DFT results

Compound, Symmetry, System, Method, Remark, Result
ZnV2CrN, P4/mmm, lattice fixed to that of CrFe2ZnN, PBEsol, -, "elastic stiffness coefficient c33 468.9 GPa; elastic stiffness coefficient c44 86.91 GPa; highest spin magnetic moment among all atomic sites 0.000 μ_B; isotropic Poisson ratio (VRH) 0.385; vL (polycrystal) 7.788 km/s; speed of sound (shear waves, polycrystal) 3.368 km/s"
PbSrTe2, P4/mmm, lattice fixed to that of CaPbTe2, SG4, -, elastic stiffness coefficient c33 136.0 GPa; elastic stiffness coefficient c44 8.58 GPa; isotropic Poisson ratio (VRH) 0.309
CuRh8, I4/mmm, -, PBEsol, -, "elastic stiffness coefficient c33 415.7 GPa; elastic stiffness coefficient c44 167.4 GPa; isotropic Poisson ratio (VRH) 0.288; vL (polycrystal) 6.109 km/s; speed of sound (shear waves, polycrystal) 3.335 km/s; Debye temperature from elastic constants 466.8 K"
AlCrY2O6, P4/mmm, -, r²SCAN, not the ground state, "elastic stiffness coefficient c33 441.2 GPa; elastic stiffness coefficient c44 109.9 GPa; highest spin magnetic moment among all atomic sites 2.400 μ_B; isotropic Poisson ratio (VRH) 0.249; vL (polycrystal) 8.349 km/s; speed of sound (shear waves, polycrystal) 4.827 km/s"